## U₂Nb (space group I4/mmm, #139)
HSE results
calculated band gap: 0.00 eV